- wurtzite InN (P6₃mc, No. 186), O replacing N: HSE06 + a hydrogenic model with r2SCAN's band mass (remark: an unsure finite-size correction; this method missed its lab check) transition level above valence band (+1/0) 0.68 eV, transition level below conduction band (+1/0) 0.00 eV
- oxygen interstitial defect in a-In-Ga-O, In/Ga = 1/5, at a site where it rests at charge 0 as a peroxide ion, with O bonded to Ga at 1.96 Å, Ga at 1.98 Å, and O bonded to In at 2.06 Å, In at 2.26 Å: r2SCAN (remark: a learned potential made the glass; not checked against measurements, and a related check on crystals missed; one site in one model) transition level above valence band (0/-2) 0.72 eV